First-principles data

rev-vdW-DF2 predicts that atomic H adsorbed on Ru(0001) precovered with 2.9 tmm per nm² (1.02 nm² cell, tmm: trimethylenemethane) has a nearest-neighbour H_ads–Ru_surf distance of 1.87 angstrom.